Relaxed structures from a DFT study of Ca on Ga's site next to Fe on Ga's site in Ga2O3 (C2/m)

They can include metastable forms and reference structures, such as a clean host or a free molecule. Learned potentials proposed many of the starting structures, and made any amorphous part.

A periodic cell (CaFeGa66O102, charge +1, net moment 3 μB), relaxed in HSE06:
170
Lattice="-3.3664 -4.563 -11.2802 -1.3865 -12.168 5.6401 -10.8923 6.084 -5.6401" pbc="T T T"
Ga -13.54 1.521 -15.262
O -13.091 -4.567 -13.481
O -13.114 -1.516 -13.479
O -13.088 1.532 -13.484
Ga -10.215 -3.053 -12.936
Ga -10.203 -0.01 -12.943
O -9.222 -4.576 -12.654
O -9.232 -1.539 -12.629
Ga -13.448 -6.087 -12.326
Ga -13.448 -3.041 -12.328
Ga -13.423 0.011 -12.323
O -5.406 -4.567 -11.655
O -11.543 -6.094 -11.641
O -11.561 -3.039 -11.638
O -11.545 -0.012 -11.637
O -13.597 -7.601 -10.925
O -7.459 -6.077 -10.929
O -13.621 -4.56 -10.921
O -7.468 -3.063 -10.911
O -13.609 -1.522 -10.915
Ga -11.718 -10.665 -10.253
Ga -11.753 -4.54 -10.259
Ga -5.551 -3.039 -10.26
Ga -11.705 -7.605 -10.23
Ga -5.554 -6.087 -10.241
Ga -11.72 -1.51 -10.232
Ga -11.709 1.526 -10.227
O -3.649 -6.078 -9.902
O -9.837 -4.529 -9.94
O -9.796 -1.522 -9.864
O -9.806 1.513 -9.897
O -9.755 -7.598 -9.785
Ga -8.793 -9.192 -9.653
Ga -8.84 -6.025 -9.725
Ga -8.821 -3.042 -9.654
Ga -8.799 0.008 -9.625
O -12.068 -12.176 -9.075
O -12.081 -9.145 -9.123
O -12.065 -6.043 -9.106
O -5.91 -4.555 -9.106
O -12.042 -3.038 -9.061
O -5.932 -1.543 -9.071
O -12.058 0.003 -9.073
O -12.03 3.055 -9.067
O -5.936 -7.58 -9.04
O -8.205 -9.389 -7.968
O -8.335 -5.672 -7.9
O -8.365 -12.235 -7.848
O -8.431 -3.083 -7.792
O -8.345 0.006 -7.842
Ga -5.424 -4.547 -7.358
Ga -5.452 -13.689 -7.299
Ga -5.465 -10.654 -7.303
Ga -11.679 -9.159 -7.334
Ga -5.397 -7.599 -7.269
Ga -11.687 -6.069 -7.325
Ga -11.591 -3.01 -7.294
Ga -5.457 -1.515 -7.304
Ga -11.6 0.017 -7.302
Ga -11.583 3.05 -7.29
O -10.822 -7.602 -7.074
O -4.458 -12.173 -7.023
O -10.623 -10.644 -7.031
O -4.454 -9.142 -7.018
O -4.448 -6.047 -7.009
O -10.536 -4.555 -6.997
O -4.468 -3.034 -7.001
O -10.595 -1.504 -7.013
O -10.601 1.525 -7.002
O -10.592 4.569 -7.014
Ca -8.698 -7.631 -6.784
Ga -8.697 -13.715 -6.684
Ga -8.683 -10.7 -6.695
Fe -8.692 -4.502 -6.67
Ga -2.55 -3.038 -6.674
Ga -8.69 1.545 -6.686
Ga -8.71 -1.443 -6.647
O -6.868 -4.486 -6.106
O -6.793 -13.717 -6
O -6.77 -10.695 -5.985
O -12.962 -9.144 -5.98
O -12.961 -6.034 -5.988
O -6.821 -1.539 -6.012
O -6.805 1.511 -5.995
O -6.639 -7.56 -5.895
O -8.85 -12.212 -5.278
O -8.833 -5.813 -5.295
O -2.705 -4.561 -5.276
O -8.872 -3.087 -5.332
O -2.702 -1.511 -5.273
O -8.859 -0.005 -5.263
O -8.852 3.037 -5.276
O -8.816 -9.286 -5.216
Ga -6.954 -12.179 -4.59
Ga -6.959 -9.152 -4.585
Ga -13.074 -7.607 -4.596
Ga -6.912 -6.119 -4.56
Ga -6.927 -3.016 -4.59
Ga -6.964 0.017 -4.585
Ga -6.972 3.042 -4.588
O -5.031 -15.215 -4.262
O -5.039 -12.191 -4.257
O -11.126 -7.594 -4.311
O -5.023 -6.064 -4.255
O -11.209 -4.547 -4.291
O -5.032 -3.04 -4.286
O -11.167 -1.523 -4.298
O -5.058 -0.009 -4.262
O -11.189 1.535 -4.264
O -5.048 -9.135 -4.238
Ga -4.037 -13.697 -3.973
Ga -4.07 -10.659 -3.973
Ga -10.175 -9.147 -3.983
Ga -4.06 -7.611 -3.983
Ga -10.211 -6.043 -3.983
Ga -4.03 -4.554 -3.976
Ga -10.222 -3.047 -3.972
Ga -4.044 -1.515 -3.985
Ga -10.215 0.01 -3.964
Ga -10.188 3.047 -3.977
O -7.243 -4.551 -3.472
O -7.27 -10.676 -3.413
O -7.358 -7.6 -3.428
O -7.319 -1.529 -3.448
O -7.312 1.517 -3.427
O -3.581 -13.687 -2.194
O -3.603 -10.652 -2.197
O -9.741 -9.121 -2.202
O -3.593 -7.609 -2.209
O -9.722 -6.065 -2.224
O -3.577 -4.557 -2.208
O -9.718 -3.041 -2.219
O -3.596 -1.534 -2.21
O -3.605 1.502 -2.208
Ga -6.85 -7.602 -1.658
Ga -6.828 -4.561 -1.675
Ga -6.85 -1.527 -1.671
Ga -6.837 -10.648 -1.644
O -5.86 -9.119 -1.368
O -5.844 -6.085 -1.406
O -11.978 -4.558 -1.38
O -5.852 -3.037 -1.35
O -5.858 -12.175 -1.346
Ga -3.945 -9.122 -1.051
Ga -10.071 -7.596 -1.063
Ga -3.926 -6.089 -1.057
Ga -3.925 -3.053 -1.055
Ga -3.927 -0.011 -1.068
Ga -3.952 -12.165 -1.035
Ga -10.065 -4.555 -1.045
O -2.036 -9.13 -0.372
O -8.198 -7.608 -0.372
O -2.044 -6.087 -0.37
O -8.167 -4.544 -0.378
O -2.038 -3.031 -0.347
O -10.236 -6.085 0.34
O -4.088 -4.56 0.335
O -4.118 -10.634 0.372
O -4.097 -7.607 0.362
Ga -2.205 -7.604 1.037
Ga -2.239 -10.641 1.057
Ga -2.214 -4.555 1.067
O -6.451 -6.117 1.305
O -6.452 -9.133 1.369
Ga -5.464 -10.647 1.661
Ga -5.448 -7.619 1.66
O -2.524 -12.176 2.204
O -2.54 -9.12 2.203
O -2.49 -6.095 2.188
Ga -2.074 -12.164 3.98

A periodic cell (CaFeGa66O102, net moment 4 μB), relaxed in HSE06:
170
Lattice="-3.3664 -4.563 -11.2802 -1.3865 -12.168 5.6401 -10.8923 6.084 -5.6401" pbc="T T T"
Ga -13.533 1.516 -15.253
O -13.095 -4.566 -13.489
O -13.076 -1.511 -13.485
O -13.077 1.529 -13.474
Ga -10.296 -0.028 -12.978
Ga -10.201 -3.053 -12.948
O -9.24 -1.516 -12.672
O -9.23 -4.582 -12.639
Ga -13.441 -6.089 -12.337
Ga -13.417 -3.038 -12.33
Ga -13.438 0.006 -12.313
O -11.561 -6.085 -11.654
O -5.405 -4.587 -11.635
O -11.544 -3.054 -11.644
O -11.576 -0.021 -11.619
O -13.62 -7.604 -10.935
O -7.467 -6.101 -10.901
O -13.608 -4.564 -10.927
O -7.464 -3.083 -10.916
O -13.596 -1.521 -10.917
Ga -11.753 -7.585 -10.261
Ga -11.707 -10.649 -10.237
Ga -5.549 -6.082 -10.237
Ga -11.725 -4.551 -10.241
Ga -5.559 -3.044 -10.232
Ga -11.714 -1.513 -10.229
Ga -11.688 1.526 -10.236
O -9.845 -7.567 -9.958
O -3.636 -6.083 -9.903
O -9.805 -4.559 -9.887
O -9.811 -1.527 -9.9
O -9.747 1.529 -9.942
O -9.765 -10.635 -9.798
Ga -8.84 -9.059 -9.688
Ga -8.829 -6.08 -9.64
Ga -8.807 -3.036 -9.631
Ga -8.792 -0.02 -9.625
O -12.091 -12.192 -9.126
O -12.106 -9.101 -9.134
O -5.875 -7.591 -9.073
O -12.08 -6.066 -9.089
O -5.916 -4.571 -9.071
O -12.064 -3.035 -9.078
O -5.874 -1.538 -9.059
O -12.036 0.015 -9.066
O -12.043 3.035 -9.066
O -8.215 -12.419 -7.963
O -8.317 -8.735 -7.911
O -8.406 -6.089 -7.819
O -8.354 -3.035 -7.85
O -8.358 0 -7.843
Ga -5.393 -10.645 -7.268
Ga -11.728 -9.099 -7.342
Ga -5.412 -7.593 -7.302
Ga -11.636 -6.065 -7.312
Ga -5.449 -4.557 -7.302
Ga -11.604 -3.033 -7.305
Ga -5.448 -1.516 -7.289
Ga -11.592 0.004 -7.289
Ga -11.586 3.043 -7.293
O -10.845 -10.633 -7.085
O -4.445 -12.19 -7.027
O -4.421 -9.108 -7.025
O -10.679 -7.604 -7.039
O -4.443 -6.063 -7.01
O -10.615 -4.559 -7.026
O -4.468 -3.042 -6.989
O -10.607 -1.52 -7.007
O -10.598 1.522 -7.012
O -10.597 4.563 -7.014
Ca -8.714 -10.651 -6.772
Ga -8.684 -13.732 -6.692
Fe -8.718 -7.534 -6.674
Ga -8.713 -4.507 -6.672
Ga -2.569 -3.039 -6.665
Ga -8.693 -1.506 -6.689
Ga -8.688 1.527 -6.704
O -6.767 -13.736 -5.988
O -12.986 -9.092 -5.972
O -6.72 -7.56 -5.984
O -12.957 -6.069 -5.998
O -6.81 -4.574 -6.016
O -6.803 -1.533 -6.002
O -6.809 1.515 -6.019
O -6.632 -10.619 -5.901
O -8.831 -8.882 -5.269
O -8.871 -6.122 -5.341
O -2.704 -4.555 -5.267
O -8.86 -3.054 -5.277
O -2.738 -1.503 -5.261
O -8.851 -0.011 -5.281
O -8.853 3.033 -5.299
O -8.817 -12.33 -5.213
Ga -6.95 -12.171 -4.589
Ga -6.901 -9.112 -4.601
Ga -13.128 -7.601 -4.582
Ga -6.893 -6.093 -4.61
Ga -6.958 -3.047 -4.597
Ga -6.97 -0.008 -4.596
Ga -6.97 3.023 -4.616
O -5.028 -15.228 -4.256
O -11.213 -7.596 -4.275
O -11.169 -4.571 -4.298
O -5.049 -3.05 -4.258
O -11.184 -1.513 -4.27
O -5.065 -0.005 -4.268
O -11.17 1.523 -4.267
O -5.034 -12.178 -4.237
O -5.006 -9.112 -4.23
O -5.004 -6.071 -4.25
Ga -4.054 -13.7 -3.97
Ga -4.048 -10.654 -3.979
Ga -10.193 -9.091 -3.991
Ga -4.022 -7.598 -3.967
Ga -10.213 -6.096 -3.988
Ga -4.028 -4.549 -3.965
Ga -10.212 -3.04 -3.977
Ga -4.077 -1.518 -3.967
Ga -10.187 0.001 -3.981
Ga -10.176 3.042 -3.978
O -7.303 -4.587 -3.462
O -7.336 -10.624 -3.44
O -7.253 -7.583 -3.439
O -7.306 -1.536 -3.439
O -7.313 1.507 -3.441
O -3.597 -13.692 -2.19
O -3.59 -10.65 -2.2
O -9.733 -9.114 -2.219
O -3.568 -7.595 -2.195
O -9.726 -6.088 -2.228
O -3.581 -4.565 -2.19
O -9.723 -3.052 -2.214
O -3.604 -1.537 -2.197
O -3.617 1.459 -2.202
Ga -6.848 -10.634 -1.672
Ga -6.822 -7.599 -1.664
Ga -6.845 -4.573 -1.683
Ga -6.847 -1.536 -1.665
O -5.861 -12.154 -1.366
O -5.841 -9.123 -1.385
O -11.983 -4.572 -1.384
O -5.852 -3.056 -1.384
O -5.843 -6.075 -1.336
Ga -3.927 -9.127 -1.051
Ga -10.068 -7.6 -1.052
Ga -10.076 -4.571 -1.056
Ga -3.952 -12.16 -1.039
Ga -3.923 -6.088 -1.041
Ga -3.929 -3.049 -1.044
Ga -3.942 -0.023 -1.034
O -2.045 -9.125 -0.367
O -8.17 -7.59 -0.375
O -8.178 -4.577 -0.379
O -2.037 -3.041 -0.357
O -2.037 -6.072 -0.34
O -4.089 -7.598 0.345
O -10.234 -6.089 0.342
O -4.107 -10.637 0.372
O -4.092 -4.548 0.371
Ga -2.209 -10.65 1.038
Ga -2.213 -7.598 1.067
Ga -2.191 -4.557 1.064
O -6.458 -9.152 1.317
Ga -5.435 -7.659 1.632
Ga -5.455 -10.653 1.666
O -2.548 -12.164 2.21
O -2.489 -9.139 2.19
O -2.557 -6.066 2.241
Ga -2.086 -12.172 3.984
Ga -2.094 -9.136 3.977

A periodic cell (CaFeGa66O102, charge -1, net moment 5 μB), relaxed in HSE06:
170
Lattice="-3.3664 -4.563 -11.2802 -1.3865 -12.168 5.6401 -10.8923 6.084 -5.6401" pbc="T T T"
Ga -13.53 1.513 -15.251
O -13.107 -4.566 -13.489
O -13.089 -1.517 -13.482
O -13.08 1.521 -13.471
Ga -10.306 -0.035 -12.975
Ga -10.21 -3.056 -12.943
O -9.248 -1.521 -12.668
O -9.229 -4.58 -12.648
Ga -13.444 -6.093 -12.338
Ga -13.438 -3.041 -12.327
Ga -13.455 -0.001 -12.311
O -11.564 -6.084 -11.661
O -5.399 -4.583 -11.638
O -11.56 -3.052 -11.647
O -11.589 -0.029 -11.619
O -13.61 -7.605 -10.936
O -7.463 -6.096 -10.911
O -13.616 -4.564 -10.924
O -7.466 -3.087 -10.911
O -13.616 -1.525 -10.913
Ga -11.73 -7.591 -10.261
Ga -11.706 -10.655 -10.235
Ga -5.55 -6.079 -10.239
Ga -11.728 -4.554 -10.242
Ga -5.552 -3.043 -10.233
Ga -11.728 -1.518 -10.228
Ga -11.694 1.522 -10.235
O -9.828 -7.575 -9.969
O -3.632 -6.083 -9.909
O -9.817 -4.554 -9.922
O -9.823 -1.532 -9.902
O -9.767 1.519 -9.928
Ga -8.82 -9.087 -9.683
Ga -8.823 -6.072 -9.628
Ga -8.816 -3.042 -9.625
Ga -8.802 -0.025 -9.622
O -12.102 -12.2 -9.122
O -12.107 -9.105 -9.133
O -5.856 -7.589 -9.086
O -12.075 -6.072 -9.09
O -5.889 -4.564 -9.078
O -12.074 -3.038 -9.078
O -5.863 -1.544 -9.055
O -12.049 0.01 -9.068
O -12.041 3.036 -9.069
O -8.224 -12.431 -7.964
O -8.232 -8.877 -7.994
O -8.359 -6.003 -7.864
O -8.361 -3.022 -7.849
O -8.368 -0.002 -7.839
Ga -5.414 -10.649 -7.268
Ga -11.714 -9.102 -7.343
Ga -5.449 -7.599 -7.3
Ga -11.615 -6.073 -7.313
Ga -5.452 -4.558 -7.302
Ga -11.605 -3.036 -7.307
Ga -5.44 -1.52 -7.285
Ga -11.596 0.002 -7.294
Ga -11.585 3.041 -7.297
O -10.85 -10.646 -7.087
O -4.449 -12.191 -7.027
O -4.442 -9.11 -7.025
O -10.663 -7.613 -7.048
O -4.457 -6.073 -7.015
O -10.621 -4.556 -7.022
O -4.458 -3.044 -6.993
O -10.614 -1.521 -7.011
O -10.605 1.518 -7.011
O -10.599 4.561 -7.012
Ca -8.713 -10.654 -6.765
Ga -8.689 -13.735 -6.683
Fe -8.695 -7.577 -6.716
Ga -8.701 -4.534 -6.678
Ga -2.562 -3.042 -6.664
Ga -8.696 -1.514 -6.686
Ga -8.694 1.52 -6.694
O -6.766 -13.743 -5.986
O -12.98 -9.098 -5.975
O -6.746 -7.564 -5.981
O -12.947 -6.072 -6.001
O -6.79 -4.538 -6.008
O -6.796 -1.519 -6.002
O -6.807 1.51 -6.009
O -6.627 -10.651 -5.885
O -8.844 -6.013 -5.269
O -2.711 -4.559 -5.269
O -8.856 -3.028 -5.28
O -2.725 -1.505 -5.262
O -8.854 -0.008 -5.278
O -8.858 3.026 -5.288
O -8.821 -12.35 -5.201
O -8.817 -8.97 -5.19
Ga -6.947 -12.175 -4.583
Ga -6.95 -9.125 -4.581
Ga -13.107 -7.602 -4.584
Ga -6.95 -6.083 -4.602
Ga -6.955 -3.044 -4.601
Ga -6.966 -0.009 -4.595
Ga -6.976 3.018 -4.611
O -5.016 -15.226 -4.258
O -11.197 -7.594 -4.268
O -5.033 -6.068 -4.26
O -11.183 -4.567 -4.281
O -5.042 -3.037 -4.264
O -11.183 -1.52 -4.275
O -5.058 -0.004 -4.264
O -11.175 1.519 -4.273
O -5.025 -12.189 -4.23
O -5.032 -9.117 -4.228
Ga -4.037 -13.703 -3.969
Ga -4.063 -10.651 -3.979
Ga -10.186 -9.106 -3.978
Ga -4.059 -7.596 -3.973
Ga -10.19 -6.083 -3.992
Ga -4.049 -4.553 -3.976
Ga -10.204 -3.045 -3.986
Ga -4.064 -1.514 -3.969
Ga -10.195 -0.003 -3.982
Ga -10.187 3.038 -3.976
O -7.315 -10.653 -3.411
O -7.254 -7.581 -3.419
O -7.283 -4.559 -3.442
O -7.303 -1.53 -3.439
O -7.317 1.503 -3.436
O -3.584 -13.695 -2.189
O -3.595 -10.649 -2.199
O -9.748 -9.124 -2.197
O -3.583 -7.596 -2.203
O -9.735 -6.089 -2.216
O -3.58 -4.564 -2.208
O -9.726 -3.052 -2.217
O -3.595 -1.535 -2.199
O -3.616 1.457 -2.195
Ga -6.837 -10.643 -1.651
Ga -6.821 -7.598 -1.652
Ga -6.833 -4.566 -1.671
Ga -6.845 -1.534 -1.665
O -5.847 -12.163 -1.35
O -5.841 -9.125 -1.368
O -11.982 -4.571 -1.379
O -5.843 -3.047 -1.384
O -5.839 -6.075 -1.34
Ga -10.07 -7.603 -1.05
Ga -10.071 -4.571 -1.058
Ga -3.938 -12.164 -1.038
Ga -3.928 -9.124 -1.049
Ga -3.921 -6.083 -1.047
Ga -3.924 -3.05 -1.048
Ga -3.942 -0.027 -1.027
O -2.048 -9.124 -0.368
O -8.176 -7.602 -0.372
O -8.177 -4.575 -0.381
O -2.035 -3.041 -0.364
O -2.039 -6.081 -0.349
O -4.091 -7.603 0.347
O -10.231 -6.092 0.348
O -4.085 -4.559 0.337
O -4.102 -10.641 0.377
Ga -2.204 -10.652 1.041
Ga -2.212 -7.605 1.063
Ga -2.202 -4.562 1.063
O -6.462 -9.16 1.322
O -6.417 -6.093 1.43
Ga -5.444 -7.66 1.631
Ga -5.45 -10.653 1.673
O -2.548 -12.168 2.21
O -2.497 -9.141 2.193
O -2.532 -6.081 2.229
Ga -2.082 -12.172 3.982
Ga -2.094 -9.137 3.977

A periodic cell (CaFeGa66O102, charge +1, net moment 3 μB), relaxed in DD-r2SCAN (26.5% exact exchange):
170
Lattice="-3.3153 -4.5262 -11.2031 -1.3831 -12.0698 5.6015 -10.7797 6.0349 -5.6015" pbc="T T T"
Ga -13.381 1.509 -15.158
O -12.935 -4.53 -13.39
O -12.958 -1.503 -13.388
O -12.934 1.521 -13.392
Ga -10.089 -0.011 -12.856
Ga -10.102 -3.027 -12.849
O -9.111 -4.537 -12.571
O -9.12 -1.526 -12.547
Ga -13.297 -6.037 -12.24
Ga -13.298 -3.016 -12.245
Ga -13.274 0.01 -12.239
O -11.41 -6.044 -11.556
O -5.332 -4.529 -11.572
O -11.429 -3.013 -11.556
O -11.414 -0.011 -11.555
O -13.45 -7.539 -10.853
O -7.373 -6.027 -10.856
O -13.475 -4.522 -10.851
O -7.381 -3.038 -10.841
O -13.465 -1.509 -10.846
Ga -11.592 -10.578 -10.183
Ga -11.576 -7.543 -10.158
Ga -5.487 -6.036 -10.172
Ga -11.624 -4.503 -10.191
Ga -5.481 -3.014 -10.19
Ga -11.594 -1.497 -10.165
Ga -11.584 1.514 -10.157
O -9.729 -4.49 -9.87
O -3.6 -6.028 -9.832
O -9.689 -1.507 -9.796
O -9.7 1.502 -9.827
O -9.648 -7.536 -9.711
Ga -8.691 -9.118 -9.59
Ga -8.734 -5.974 -9.65
Ga -8.717 -3.015 -9.589
Ga -8.695 0.01 -9.56
O -11.96 -9.072 -9.06
O -11.948 -12.076 -9.013
O -5.875 -7.518 -8.978
O -11.944 -5.993 -9.044
O -5.842 -4.516 -9.045
O -11.922 -3.012 -9.002
O -5.869 -1.531 -9.007
O -11.937 0.004 -9.012
O -11.911 3.031 -9.004
O -8.099 -9.328 -7.92
O -8.218 -5.63 -7.852
O -8.262 -12.139 -7.794
O -8.245 0.009 -7.791
O -8.322 -3.047 -7.744
Ga -5.408 -10.568 -7.256
Ga -11.563 -9.088 -7.283
Ga -11.573 -6.016 -7.276
Ga -5.36 -4.51 -7.312
Ga -5.398 -1.501 -7.253
Ga -11.482 0.018 -7.254
Ga -5.393 -13.577 -7.249
Ga -5.339 -7.539 -7.221
Ga -11.477 -2.983 -7.249
Ga -11.468 3.026 -7.241
O -4.401 -12.074 -6.978
O -10.507 -10.559 -6.986
O -4.398 -9.069 -6.974
O -10.716 -7.54 -7.023
O -4.393 -6 -6.964
O -10.423 -4.516 -6.96
O -4.411 -3.007 -6.955
O -10.48 -1.491 -6.968
O -10.487 1.514 -6.958
O -10.478 4.533 -6.969
Ca -8.601 -7.573 -6.755
Ga -8.601 -13.606 -6.638
Ga -8.588 -10.617 -6.647
Fe -8.595 -4.461 -6.622
Ga -2.513 -3.013 -6.627
Ga -8.614 -1.427 -6.604
Ga -8.595 1.535 -6.641
O -6.786 -4.445 -6.06
O -6.715 -13.606 -5.954
O -6.744 -1.523 -5.965
O -6.728 1.5 -5.951
O -6.691 -10.612 -5.939
O -12.827 -9.071 -5.934
O -6.562 -7.502 -5.85
O -12.826 -5.983 -5.942
O -8.739 -5.773 -5.26
O -8.779 -3.058 -5.295
O -8.759 -12.114 -5.246
O -8.726 -9.214 -5.187
O -2.675 -4.525 -5.243
O -2.67 -1.498 -5.24
O -8.769 -0.002 -5.231
O -8.762 3.014 -5.245
Ga -6.881 -12.081 -4.558
Ga -6.886 -9.079 -4.557
Ga -12.944 -7.545 -4.565
Ga -6.855 -2.986 -4.552
Ga -6.891 0.019 -4.555
Ga -6.899 3.02 -4.559
Ga -6.844 -6.072 -4.526
O -11.018 -7.532 -4.276
O -11.094 -4.51 -4.262
O -4.979 -3.013 -4.254
O -11.053 -1.51 -4.268
O -4.976 -15.09 -4.23
O -4.985 -12.093 -4.223
O -4.995 -9.061 -4.205
O -4.972 -6.013 -4.223
O -5.004 -0.008 -4.23
O -11.078 1.525 -4.233
Ga -10.068 -9.072 -3.958
Ga -4.011 -7.548 -3.956
Ga -10.102 -5.997 -3.955
Ga -3.992 -1.501 -3.956
Ga -10.079 3.024 -3.951
Ga -3.985 -13.586 -3.944
Ga -4.019 -10.573 -3.946
Ga -3.981 -4.516 -3.947
Ga -10.114 -3.021 -3.941
Ga -10.107 0.012 -3.937
O -7.203 -10.59 -3.39
O -7.291 -7.541 -3.404
O -7.176 -4.512 -3.448
O -7.252 -1.512 -3.423
O -7.245 1.507 -3.405
O -3.533 -13.575 -2.178
O -3.556 -10.566 -2.183
O -9.637 -9.046 -2.19
O -3.547 -7.546 -2.195
O -9.617 -6.014 -2.209
O -3.532 -4.519 -2.192
O -9.612 -3.016 -2.202
O -3.55 -1.521 -2.194
O -3.557 1.489 -2.194
Ga -6.766 -4.524 -1.664
Ga -6.787 -1.513 -1.659
Ga -6.774 -10.561 -1.634
Ga -6.786 -7.541 -1.646
O -5.799 -9.045 -1.361
O -5.784 -6.035 -1.399
O -11.859 -4.52 -1.374
O -5.798 -12.076 -1.339
O -5.793 -3.012 -1.344
Ga -9.973 -7.534 -1.056
Ga -3.887 -0.01 -1.059
Ga -3.911 -12.065 -1.026
Ga -3.903 -9.048 -1.043
Ga -3.886 -6.039 -1.05
Ga -9.967 -4.517 -1.035
Ga -3.885 -3.027 -1.046
O -2.014 -9.055 -0.367
O -8.117 -7.547 -0.367
O -2.021 -6.037 -0.365
O -8.085 -4.507 -0.37
O -2.016 -3.006 -0.341
O -10.143 -6.035 0.334
O -4.053 -4.523 0.329
O -4.081 -10.546 0.366
O -4.06 -7.545 0.356
Ga -2.219 -10.555 1.05
Ga -2.185 -7.542 1.028
Ga -2.197 -4.518 1.058
O -6.395 -6.069 1.299
O -6.395 -9.058 1.362
Ga -5.41 -10.56 1.65
Ga -5.393 -7.556 1.65
O -2.512 -12.077 2.19
O -2.524 -9.046 2.188
O -2.473 -6.047 2.172
Ga -2.066 -12.064 3.952

A periodic cell (CaFeGa66O102, net moment 4 μB), relaxed in DD-r2SCAN (26.5% exact exchange):
170
Lattice="-3.3153 -4.5262 -11.2031 -1.3831 -12.0698 5.6015 -10.7797 6.0349 -5.6015" pbc="T T T"
Ga -13.373 1.505 -15.147
O -12.943 -4.528 -13.398
O -12.925 -1.497 -13.393
O -12.923 1.517 -13.381
Ga -10.089 -3.029 -12.861
Ga -10.186 -0.031 -12.889
O -9.119 -4.545 -12.556
O -9.13 -1.505 -12.588
Ga -13.294 -6.038 -12.253
Ga -13.271 -3.012 -12.245
Ga -13.292 0.007 -12.228
O -11.431 -6.033 -11.571
O -5.332 -4.549 -11.552
O -11.415 -3.027 -11.561
O -11.447 -0.021 -11.535
O -13.477 -7.541 -10.864
O -13.467 -4.525 -10.857
O -7.382 -6.051 -10.832
O -7.378 -3.058 -10.846
O -13.456 -1.509 -10.847
Ga -11.581 -10.562 -10.165
Ga -11.626 -7.522 -10.192
Ga -5.481 -6.031 -10.168
Ga -11.6 -4.513 -10.173
Ga -5.491 -3.019 -10.162
Ga -11.591 -1.5 -10.159
Ga -11.564 1.515 -10.167
O -9.737 -7.503 -9.886
O -9.645 1.517 -9.869
O -3.587 -6.032 -9.833
O -9.7 -4.519 -9.82
O -9.707 -1.513 -9.831
O -9.659 -10.549 -9.725
Ga -8.737 -8.984 -9.621
Ga -8.725 -6.026 -9.575
Ga -8.705 -3.008 -9.566
Ga -8.691 -0.018 -9.56
O -11.972 -12.094 -9.063
O -11.985 -9.025 -9.071
O -5.81 -7.527 -9.013
O -11.96 -6.016 -9.028
O -5.854 -4.533 -9.009
O -11.946 -3.01 -9.017
O -5.812 -1.526 -8.997
O -11.919 0.016 -9.004
O -11.924 3.012 -9.004
O -8.11 -12.332 -7.914
O -8.201 -8.666 -7.865
O -8.299 -6.028 -7.772
O -8.255 -3.006 -7.798
O -8.259 0.002 -7.792
Ga -11.612 -9.021 -7.292
Ga -5.357 -7.531 -7.255
Ga -11.518 -6.013 -7.264
Ga -5.392 -4.519 -7.253
Ga -11.488 -3.007 -7.257
Ga -5.337 -10.559 -7.221
Ga -5.39 -1.502 -7.24
Ga -11.477 0.006 -7.24
Ga -11.47 3.02 -7.244
O -4.392 -12.091 -6.983
O -10.74 -10.547 -7.036
O -4.37 -9.033 -6.98
O -10.559 -7.54 -6.997
O -4.391 -6.013 -6.964
O -10.501 -4.52 -6.981
O -10.494 -1.506 -6.963
O -10.486 1.511 -6.968
O -10.483 4.528 -6.97
O -4.413 -3.016 -6.944
Ca -8.62 -10.568 -6.74
Ga -8.594 1.516 -6.659
Ga -8.59 -13.624 -6.644
Fe -8.62 -7.469 -6.627
Ga -8.618 -4.465 -6.629
Ga -2.533 -3.013 -6.619
Ga -8.599 -1.491 -6.644
O -12.821 -6.02 -5.955
O -6.735 -4.532 -5.971
O -6.727 -1.518 -5.958
O -6.733 1.504 -5.974
O -6.691 -13.627 -5.942
O -6.556 -10.534 -5.857
O -12.851 -9.015 -5.928
O -6.651 -7.494 -5.943
O -8.78 -6.066 -5.303
O -8.765 3.01 -5.266
O -8.729 -12.233 -5.183
O -8.74 -8.818 -5.233
O -2.674 -4.517 -5.235
O -8.771 -3.025 -5.245
O -2.707 -1.489 -5.23
O -8.762 -0.008 -5.25
Ga -6.88 -12.073 -4.56
Ga -6.837 -9.04 -4.569
Ga -12.997 -7.539 -4.552
Ga -6.826 -6.04 -4.576
Ga -6.888 -3.019 -4.566
Ga -6.898 -0.005 -4.566
Ga -6.901 2.999 -4.585
O -11.058 -4.533 -4.267
O -4.976 -15.105 -4.224
O -4.984 -12.08 -4.204
O -4.959 -9.037 -4.199
O -11.099 -7.534 -4.245
O -4.955 -6.02 -4.219
O -4.998 -3.023 -4.227
O -11.075 -1.498 -4.239
O -5.013 -0.003 -4.236
O -11.061 1.513 -4.235
Ga -4.003 -10.566 -3.952
Ga -10.086 -9.02 -3.963
Ga -10.105 -6.045 -3.957
Ga -10.08 0.003 -3.954
Ga -10.07 3.019 -3.951
Ga -4.005 -13.589 -3.943
Ga -3.977 -7.535 -3.94
Ga -3.98 -4.511 -3.938
Ga -10.105 -3.013 -3.95
Ga -4.028 -1.504 -3.941
O -7.271 -10.54 -3.416
O -7.188 -7.52 -3.415
O -7.238 -4.546 -3.436
O -7.24 -1.521 -3.416
O -7.249 1.496 -3.417
O -3.551 -13.58 -2.176
O -3.546 -10.563 -2.186
O -9.631 -9.039 -2.203
O -3.526 -7.533 -2.181
O -9.623 -6.037 -2.21
O -3.538 -4.527 -2.176
O -9.62 -3.026 -2.199
O -3.558 -1.525 -2.184
O -3.57 1.445 -2.188
Ga -6.787 -10.548 -1.661
Ga -6.762 -7.537 -1.653
Ga -6.785 -4.534 -1.671
Ga -6.786 -1.522 -1.654
O -5.802 -12.055 -1.359
O -5.783 -9.049 -1.378
O -11.866 -4.533 -1.377
O -5.794 -3.03 -1.377
O -5.786 -6.025 -1.33
Ga -3.911 -12.061 -1.032
Ga -3.888 -9.053 -1.044
Ga -9.971 -7.538 -1.043
Ga -3.884 -6.037 -1.034
Ga -9.979 -4.532 -1.047
Ga -3.89 -3.023 -1.038
Ga -3.902 -0.024 -1.027
O -2.023 -9.05 -0.362
O -8.09 -7.528 -0.368
O -8.098 -4.538 -0.371
O -2.016 -3.015 -0.352
O -2.017 -6.022 -0.335
O -4.055 -7.536 0.339
O -10.141 -6.038 0.338
O -4.071 -10.55 0.365
O -4.058 -4.511 0.363
Ga -2.19 -10.564 1.029
Ga -2.197 -7.536 1.058
Ga -2.176 -4.519 1.054
O -6.403 -9.079 1.31
Ga -5.385 -7.598 1.618
Ga -5.401 -10.566 1.655
O -2.534 -12.065 2.194
O -2.475 -9.065 2.173
O -2.549 -6.015 2.224
Ga -2.09 -9.061 3.948
Ga -2.079 -12.072 3.956
